Within r2SCAN, a-Ti₀.₆Be₀.₄O₁.₆ on a GaN substrate (remark: a learned potential made the glass) is found to have a gate insulator density ρ_ins of 3.174 g/cc and an electronic dielectric constant of the gate insulator of 4.152.
Within r2SCAN, a-Hf₀.₇Ta₀.₃O₂.₁₅ on a Si₃Ge substrate (remark: a learned potential made the glass; this method failed its lab check) is found to have a gate insulator density ρ_ins of 8.324 g/cc and an electronic dielectric constant of the gate insulator of 4.123.
Within r2SCAN, a-Si₀.₈In₀.₂O₁.₉ on a 4H-SiC substrate (remark: a learned potential made the glass) is found to have a gate insulator density ρ_ins of 2.867 g/cc and an electronic dielectric constant of the gate insulator of 2.352.
Within r2SCAN, a-SiO₁.₄₅N₀.₃₆ on an InGaSb₂ substrate (remark: a learned potential made the glass; this method failed its lab check) is found to have a gate insulator density ρ_ins of 2.407 g/cc and an electronic dielectric constant of the gate insulator of 2.474.
a-Ga₀.₆Hf₀.₄O₁.₇ on a GaN substrate was studied in r2SCAN (remark: a learned potential made the glass), where its gate insulator density ρ_ins equals 6.637 g/cc and its electronic dielectric constant of the gate insulator equals 3.591.
a-Ti₀.₆Si₀.₄O₂ on a SiGe substrate was studied in r2SCAN (remark: a learned potential made the glass; this method failed its lab check), where its gate insulator density ρ_ins equals 2.701 g/cc and its electronic dielectric constant of the gate insulator equals 3.243.
a-Hf₀.₉Al₀.₁O₁.₁₉N₀.₅₁ on a GaP substrate was studied in r2SCAN (remark: a learned potential made the glass; this method failed its lab check), where its gate insulator density ρ_ins equals 9.011 g/cc and its electronic dielectric constant of the gate insulator equals 4.977.
a-Zr₀.₇Si₀.₃O₂ on a 4H-SiC substrate was studied in r2SCAN (remark: a learned potential made the glass), where its gate insulator density ρ_ins equals 4.330 g/cc and its electronic dielectric constant of the gate insulator equals 3.728.
Within r2SCAN, a-Al₀.₆La₀.₄O₁.₅ on a GaN substrate (remark: a learned potential made the glass) is found to have a gate insulator density ρ_ins of 4.469 g/cc and an electronic dielectric constant of the gate insulator of 3.275.
amorphous Y0.7Tb0.3O1.09N0.27 on 4H-SiC was studied in r2SCAN (remark: a learned potential made the glass), where its gate insulator density ρ_ins equals 5.686 g/cc and its electronic dielectric constant of the gate insulator equals 4.288.
Within r2SCAN, a-P₀.₇Hf₀.₃O₂.₃₅ on a 4H-SiC substrate (remark: a learned potential made the glass) is found to have a gate insulator density ρ_ins of 3.306 g/cc and an electronic dielectric constant of the gate insulator of 2.277.
a-Hf₀.₉P₀.₁O₂.₀₅ on a GaN substrate was studied in r2SCAN (remark: a learned potential made the glass), where its gate insulator density ρ_ins equals 7.890 g/cc and its electronic dielectric constant of the gate insulator equals 3.759.
a-La₂Si₂O₇ on a Si substrate was studied in r2SCAN (remark: a learned potential made the glass; this method failed its lab check), where its gate insulator density ρ_ins equals 4.480 g/cc and its electronic dielectric constant of the gate insulator equals 3.163.
Within r2SCAN, a-Hf₀.₉Y₀.₁O₁.₉₅ on a WS₂ monolayer substrate (remark: a learned potential made the glass; this method failed its lab check) is found to have a gate insulator density ρ_ins of 8.477 g/cc and an electronic dielectric constant of the gate insulator of 4.051.
Within r2SCAN, a-Hf₀.₉La₀.₁O₁.₆₇N₀.₁₉ on a GaN substrate (remark: a learned potential made the glass) is found to have a gate insulator density ρ_ins of 8.786 g/cc and an electronic dielectric constant of the gate insulator of 4.426.
amorphous Si0.7P0.3O2.15 on 4H-SiC was studied in r2SCAN (remark: a learned potential made the glass), where its gate insulator density ρ_ins equals 2.165 g/cc and its electronic dielectric constant of the gate insulator equals 2.098.
Within r2SCAN, amorphous Si0.6Zr0.4O2 on Ge (remark: a learned potential made the glass; this method failed its lab check) is found to have a gate insulator density ρ_ins of 3.211 g/cc and an electronic dielectric constant of the gate insulator of 2.837.
Within r2SCAN, a-La₀.₇Ca₀.₃O₁.₃₅ on a GaN substrate (remark: a learned potential made the glass) is found to have a gate insulator density ρ_ins of 5.060 g/cc and an electronic dielectric constant of the gate insulator of 3.830.
Within r2SCAN, a-Ga₀.₆Al₀.₄O₁.₅ on a GaN substrate (remark: a learned potential made the glass) is found to have a gate insulator density ρ_ins of 4.226 g/cc and an electronic dielectric constant of the gate insulator of 3.096.
a-Si₀.₇Ga₀.₃O₁.₈₅ on a SiGe substrate was studied in r2SCAN (remark: a learned potential made the glass; this method failed its lab check), where its gate insulator density ρ_ins equals 2.716 g/cc and its electronic dielectric constant of the gate insulator equals 2.291.
Within r2SCAN, a-Y₀.₈Pr₀.₂O₁.₅ on a MoS₂ monolayer substrate (remark: a learned potential made the glass; this method failed its lab check) is found to have a gate insulator density ρ_ins of 5.183 g/cc and an electronic dielectric constant of the gate insulator of 3.825.
amorphous TbYO3 on GaN was studied in r2SCAN (remark: a learned potential made the glass), where its gate insulator density ρ_ins equals 6.456 g/cc and its electronic dielectric constant of the gate insulator equals 3.854.
amorphous La0.8Hf0.2O0.97N0.42 on 4H-SiC was studied in r2SCAN (remark: a learned potential made the glass), where its gate insulator density ρ_ins equals 6.536 g/cc and its electronic dielectric constant of the gate insulator equals 4.896.
amorphous Mg0.6Sr0.4O1 on 4H-SiC was studied in r2SCAN (remark: a learned potential made the glass), where its gate insulator density ρ_ins equals 3.647 g/cc and its electronic dielectric constant of the gate insulator equals 3.085.